SnCl2Br⁻ formation by electron attachment to gas-phase SnCl2Br2 with loss of a neutral bromine atom by r2SCAN-D4//ωB97X-D3(BJ) (remark: not checked against measurements) -> thermochemical threshold at 0 K -1.01 eV
Al3Sc (Pm-3m), Co substitutional on Al (Co_Al) by r2SCAN meta-GGA (remark: it's magnetic in only some functionals) -> relaxation volume in a 216-site supercell -5.6 Å^3, distance from the point-defect atom to the closest aluminum atom 2.79 Å, Bader charge of the Co defect atom -1.00 e, Co defect site moment along the supercell's total magnetic moment 1.52 μ_B
the reaction Al(dmap)I2* → AlI2* + dmap* on Al/Ni-terminated NiAl(110), dmap: 1-dimethylamino-2-propoxide by r2SCAN+rVV10//rev-vdW-DF2 (remark: the same calculation in rev-vdW-DF2 missed its lab check; the barrier may be far too high, as the path may not begin at the reactant's lowest pose; DFT didn't follow the whole path) -> ETS relative to the gas-phase reactant -0.78 eV
amorphous mixed oxide of indium, gallium and zinc in the atomic proportions 4:1:1, In atom (with a share of the trapped electrons; neighbours O at 2.06, 2.10 and 2.16 Å; nearest metal In at 2.90 Å; 3.69 Å from the defect) at an O vacancy holding one H (charge -1; as H on metal; the missing O was bonded to 4 In; nearest metals In at 1.8 Å, In at 2.0 Å, In at 2.6 Å, In at 2.8 Å and In at 3.4 Å) by r2SCAN meta-GGA (remark: such values missed their lab check, which had only other elements; a learned potential made the glass; it may ionize in a larger cell; metals trap two of the electrons, and in HSE06 such forms are almost never as stable as charge +1) -> C_Q(¹¹⁵In) 109 MHz, EFG asymmetry parameter η 0.35
reaction Ta(CH3)* → Ta* + CH3* on N-terminated ε-TaN(10-11) by optB88-vdW//rev-vdW-DF2 (remark: the same calculation in rev-vdW-DF2 missed its lab check) -> transition-state energy relative to the adsorbed reactant 0.99 eV
the reaction Rh(hfac)(CO)2* → Rh(hfac)(CO)* + CO* on Rh(111), hfac: hexafluoroacetylacetonate by harmonic transition-state theory on rev-vdW-DF2 (remark: this method missed its lab check on barriers) -> log10 kf(200 °C) in s⁻¹ 9.3, log10 kf(300 °C) in s⁻¹ 10.0, log10 kf(400 °C) in s⁻¹ 10.6, log₁₀(k_−1/s⁻¹), reverse step, per site with θ = 1 for each reacting adsorbate, T = 300 °C 10.4, log10 of the reactive sticking coefficient at 300 °C 0.0
Al(CH3CH(CH3)O)Cl adsorbed on Al-terminated γ-TiAl(110) by rev-vdW-DF2 -> Bader net charge Q_ads -0.70 e, work function change upon adsorption at one adsorbate per 1.37 nm² -0.12 eV, ω_max of the adsorbate (harmonic) 3019 cm^-1
the gas-phase dissociative electron attachment e⁻ + HiPr-amd → CH3CHNC(CH3)NHCH(CH3)2 + CH3⁻, parent molecule: N,N'-diisopropylacetamidine by ωB97M-V//ωB97X-D3(BJ) (remark: not checked against measurements) -> thermochemical threshold at 0 K 3.13 eV
pristine (-111) facet of m-HfO2, Cl atom (in ClMoO2; bonded to Mo) of the adsorbed product of the step MoO2Cl2 → MoO2Cl* + Cl*, coverage = 0.76/nm2 by r2SCAN+rVV10 (remark: the product may have lower forms) -> r(Cl-Mo) 2.25 Å, z coordinate relative to the highest non-hydrogen atom of the slab without adsorbate 3.1 Å
Si, Pt–N defect pair (Pt_Si–N_Si), charge +1, atom: Si with 1 N at 1.90 Å and 3 Si at 2.38 to 2.42 Å, 1.9 Å from the defect by PBEsol ΔSCF on r2SCAN geometries (remark: such values missed their lab check; one k-point can split like atoms by about 0.3 eV; the frozen core may make Si's shifts 10 to 20% too large) -> Si 2p binding energy shift with respect to the pristine bulk 1.16 eV
3-atom Ag nucleus on a substrate-free MoS2 monolayer with one S vacancy for every 16 top S sites, lowest-lying isomer found, unreacted with the support by r2SCAN+rVV10 (remark: this method missed its lab check) -> per-atom energy with the bulk metal as zero 0.98 eV, cohesive energy per atom of the adsorbed cluster, including its bonding to the surface, vs. free atoms (positive = bound) 2.19 eV
one Ir atom on free-standing monolayer 1H-MoS2 with O in place of both S atoms of one column by rev-vdW-DF2 on r2SCAN+rVV10 geometries (remark: not checked against measurements) -> out-of-plane migration barrier through the layer from the landing site 3.00 eV
MoBe12 (I4/mmm), r2SCAN structure by HSE06 + Boltzmann transport with a constant mean free path (remark: the same calculation in r2SCAN missed its lab check; the mean Hall coefficient's sign depends on the scattering that is assumed) -> ordinary Hall coefficient for B ∥ a and ωcτ ≪ 1 at 295 K (RH < 0 for electrons) -1.22 ×10⁻¹⁰ m³/C, ordinary weak-field Hall coefficient at 295 K with the field along the c axis (negative for electron-like carriers) -3.10 ×10⁻¹⁰ m³/C, 295 K ordinary Hall coeff. (low field, avg. over directions, − for electrons, + for holes) -1.84 ×10⁻¹⁰ m³/C
hexagonal Laves phase LuOs2 by DFT (PBEsol) (remark: not checked against measurements) -> ρ₀λ product along a (constant mean free path approximation) 15.2 ×10⁻¹⁶ Ω m², ρλ along the c axis at constant λ 6.14 ×10⁻¹⁶ Ω m², orientation-averaged ρ₀λ figure of merit in the constant-mean-free-path approximation 10.2 ×10⁻¹⁶ Ω m²
gas-phase dissociation VCl3(NHMe) → VCl2(NHMe) + Cl by r2SCAN-D4//ωB97X-D3(BJ) (remark: not checked against measurements) -> bond dissociation energy at 0 K 3.81 eV
In,Nb-codoped polar orthorhombic ZrO2 (Pca2₁) with 6.25% In and 6.25% Nb on the cation sites, cell and ions relaxed to zero stress, single Zr28In2Nb2O64 SQS cell by r2SCAN+rVV10 -> average transverse effective charge Z*T of In 3.71 e, average transverse effective charge Z*T of Zr 5.39 e, average transverse effective charge Z*T of Nb 6.25 e, average transverse effective charge Z*T of O -2.67 e
Ir (Fm-3m), Si_Ir at the (111) intrinsic stacking fault by r2SCAN meta-GGA (remark: this method missed its lab check) -> Δγ per 1% of sites (dilute random solution estimate) -18.1 mJ/m²
hydroxylated monoclinic ZrO2(-111), with 4.5 bridging OH per nm², after adsorbing 3.0 HF per nm², removal of one surface atom as H2O(g), 1.33 nm² cell by RPBE//r2SCAN+rVV10 (remark: not checked against measurements; a rebuilt layer, which a real surface needn't reach; an upper bound) -> ΔE_removal at the most favorable site found, with any ligands drawn from the surface 0.52 eV
CpH(ads) on Pt(111) by rev-vdW-DF2 -> shortest C–Pt bond length between adsorbate and surface 2.11 Å, maximum C-C bond length within the adsorbate 1.53 Å
S substituting for Si at the (103)[010] symmetric tilt grain boundary in C11b WSi2, one solute atom per 1.00 nm² by r2SCAN meta-GGA (remark: not checked against measurements) -> solute segregation energy to the energetically preferred site from a substitutional site in bulk WSi2 (negative if bound) -0.83 eV
polar orthorhombic (Pca21) ZrO2 with La on 6.25% of the cation sites and Nb on 6.25% of the cation sites, stress-free, one quasi-random Zr28La2Nb2O64 cell, uniform polarization reversal with the polar and spacer layers swapping roles by DFT (PBEsol) (remark: the same calculation in r2SCAN+rVV10 missed its lab check; real films switch at far lower fields) -> intrinsic coercive field from the maximum slope of the switching path, forward 6.8 MV/cm, backward intrinsic coercive field (maximum-slope estimate from the switching path) 8.5 MV/cm
HF-induced Si–Si bond scission in the silicon model cluster Si(SiH3)2(OH)–SiH3 in the aqueous phase, 1 further explicit water, etchant at 1 mol/L, associative path by ωB97M-V/SMD//B3LYP-D4 (remark: this method missed its lab check; a lower path may exist) -> effective activation Gibbs energy at 25 °C (maximum rise above the lowest preceding minimum, reactants included) 137.1 kJ/mol, log10(k_Eyring/s⁻¹) per bond at 25 °C with 1 mol/L etchant -11.2, decimal logarithm of the second-order Eyring rate coefficient per bond in dm³ mol⁻¹ s⁻¹ at 25 °C and infinite dilution -11.2
CoClBr⁻ formation by electron attachment to gas-phase CoCl2Br with loss of a neutral chlorine atom by ωB97M-V//ωB97X-D3(BJ) (remark: not checked against measurements) -> thermochemical threshold at 0 K -0.97 eV
SiH2I2(ad) → SiHI2(ad) + H(ad) on Ni/Si-terminated NiSi(111) precovered with 2.6 × 10¹⁴ Si atoms/cm², in-plane cell area 1.16 nm² by RPBE//rev-vdW-DF2 (remark: DFT didn't follow the whole path) -> reverse activation energy relative to the separately adsorbed products 1.38 eV, ETS relative to the gas-phase reactant 0.78 eV
4H-SiC (P6_3mc), F–P defect pair (F_i–P_Si), 4H polytype, 0 charge state, Si site with 4 C neighbors at 1.88–1.89 Å by r2SCAN meta-GGA -> net atomic charge from Bader analysis for one C atom 2.8 Å from the center of the defect -2.67 e, net atomic charge from Bader analysis for one C atom 2.9 Å from the center of the defect -2.48 e, net atomic charge from Bader analysis for one Si atom 3.1 Å from the center of the defect 2.75 e, ⟨q_Bader⟩ over 2 C atoms at 3.3 Å from the defect centre -2.69 e, net atomic charge from Bader analysis for one Si atom 4.0 Å from the center of the defect 2.73 e
low-density amorphous structure of InGaZnO4 at 5.24 grams per cubic centimetre, H atom (of a hydroxyl; nearest O at 0.968 and 2.37 Å; its O has Zn at 1.99 Å (which has 4 O), In at 2.19 Å (4 O)) at interstitial H (charge -1; as a hydroxyl; nearest metals In at 2.6 Å, Zn at 2.6 Å, Ga at 3.0 Å, Ga at 3.0 Å and Ga at 3.1 Å) by LAK on r2SCAN geometries (remark: such values missed their lab check, which had only other elements; a learned potential made the glass; metals trap two of the electrons, and in HSE06 such forms are almost never as stable as charge +1) -> C_Q (e²qQ/h) of ²H 0.296 MHz, EFG asymmetry parameter η 0.02
surface reaction BBr3_ads → BBr2_ads + Br_ads on single-crystal Mo(321) by optB88-vdW//rev-vdW-DF2 (remark: the same calculation in rev-vdW-DF2 missed its lab check; no saddle, as the path falls straight to the products; a reactant or product has no intact minimum; further bonds break past the saddle) -> maximum energy along the proposed reaction path, relative to the gas-phase reactant -2.94 eV
gaseous W(OH), name: hydroxotungsten by ωB97M-V//ωB97X-D3(BJ) -> W-centred 6s character of the orbital holding the additional electron in the structurally relaxed anion 81 %, W-centred 5d character of the orbital holding the additional electron in the structurally relaxed anion 6 %, fraction of the excess-electron orbital not spanned by the occupied free-atom shells at the anion equilibrium geometry 12 %, root-mean-square radius of the excess electron's orbital at the optimized anion geometry 2.4 Å
initially clean anatase TiO2(101) after substitution of 0.9 O atoms per nm², each by 2 Cl, reaction O(surface) + 2 HCl(g) → 2 Cl(surface) + H2O(g), surface area of 1.16 nm² per cell by r2SCAN+rVV10 (remark: not checked against measurements) -> mean energy of reaction for building up this coverage from zero -1.03 eV
scission by aqueous HF2⁻ of the Nb–N bond in a NbO(OH)2-NHNbO(OH)2 cluster modeling the oxidized surface of niobium nitride, plus 3 explicit H2O, etchant conc. 1 M, route beginning with attachment of the incoming group to the metal by LC-ωPBE-D3(BJ)/SMD//B3LYP-D4 (remark: this method missed its lab check; the metal has fewer neighbors than in many solids, so may react far more easily than its film; the metal may hold too few waters; ωB97M-V's barriers on metals are below measured ones; forms with a further bridge, which can be much lower, were left out) -> effective activation Gibbs energy at 25 °C (maximum rise above the lowest preceding minimum, reactants included) 37.7 kJ/mol, log10(k_Eyring/s⁻¹) per bond at 25 °C with 1 mol/L etchant 6.2
reaction Ru(acac)* + H* → Ru* + Hacac* on Ru/Si-terminated CsCl-type RuSi(110), Hacac: acetylacetone (enol), acac: acetylacetonate by harmonic transition-state theory on r2SCAN+rVV10//rev-vdW-DF2 (remark: the same calculation in rev-vdW-DF2 missed its lab check on barriers; only an estimate, as no saddle converged) -> log10(kf/s⁻¹) at 200 °C, per site at unit coverages -3.1, log10(kf/s⁻¹) at 300 °C, per site at unit coverages -0.4, log10(kf/s⁻¹) at 400 °C, per site at unit coverages 1.5, log₁₀(k_−1/s⁻¹), reverse step, per site with θ = 1 for each reacting adsorbate, T = 300 °C 9.8
a-InZnO (In:Zn = 5:1), In atom (bonded to 6 O at 2.07 to 2.37 Å), defect-free, melt-quenched sample 2 by HSE06 on r2SCAN geometries (remark: such values missed their lab check, which had only other elements; a learned potential made the glass) -> C_Q(¹¹⁵In) -173 MHz